First-principles data

At the RPBE on r²SCAN+rVV10 geometries level, a Pca2_1 Hf₀.₅Zr₀.₅O₂(111) ferroelectric capacitor with Ir(111) electrodes under short-circuit boundary conditions (6 cation planes thick, ordered alloy, fcc Ir strained to fit the film, abrupt single-domain model, polarization counted from cubic fluorite, polarized from bottom to top, with one O vacancy just above cation plane 4 from the bottom (by its place in the cubic fluorite), on a site that is threefold in the bulk, one per 45 Å², neutral cell) (remark: not checked against measurements; includes a local reversal of the film's polarization; the defect may be spread over several sites; includes a change in the film far from the defect; includes a slide or shear of the stack) shows an uncorrected vacancy formation energy referenced to O₂ at 0 K of 3.64 eV.
According to LDA on r²SCAN+rVV10 geometries, a shorted capacitor of wurtzite Al0.67Sc0.33N (0001) between Mo(110) electrodes (8 cation planes thick, ordered alloy with zigzag chains of the rarer cation, bcc Mo strained to fit the film, abrupt single-domain model, polarized from bottom to top, with one N vacancy in the layer of cation plane 7 from the bottom, one per 83 Å², neutral cell) (remark: not checked against measurements; includes a slide or shear of the stack) has an uncorrected vacancy formation energy referenced to N₂ at 0 K of 4.39 eV.
At the RPBE on r²SCAN+rVV10 geometries level, a shorted capacitor of wurtzite Al0.67Sc0.33N (0001) between Ta-ended TaN(111) electrodes (8 cation planes thick, ordered alloy with zigzag chains of the rarer cation, rock-salt TaN strained to fit the film, abrupt single-domain model, polarized from bottom to top, with one N vacancy in the outermost layer at the top interface, one per 55 Å², neutral cell) (remark: not checked against measurements; the electrode is strained by up to 5.4%; an electrode reconstructed) shows an uncorrected vacancy formation energy referenced to N₂ at 0 K of 2.70 eV.
At the PBEsol with a finer k-mesh on r²SCAN+rVV10 geometries level, a shorted capacitor of wurtzite AlN (0001) between IrAl(110) electrodes (8 cation planes thick, CsCl-type IrAl strained to fit the film, abrupt single-domain model, polarized from bottom to top, with one N vacancy in the outermost layer at the bottom interface, one per 83 Å², neutral cell) (remark: not checked against measurements; the electrode is strained by up to 5.8%; an electrode reconstructed) shows an uncorrected vacancy formation energy referenced to N₂ at 0 K of 1.96 eV.
At the PBEsol on r²SCAN+rVV10 geometries level, a shorted capacitor of polar (Pca21) Hf0.5Zr0.5O2 (001) between CoAl(110) electrodes (8 cation planes thick, ordered alloy, CsCl-type CoAl strained to fit the film, abrupt single-domain model, polarization counted from cubic fluorite, polarized from bottom to top, with one O vacancy in the outermost layer at the top interface, one per 79 Å², neutral cell) (remark: not checked against measurements; the electrode is strained by up to 6.9%; the defect may be spread over several sites) shows an uncorrected vacancy formation energy referenced to O₂ at 0 K of 3.94 eV.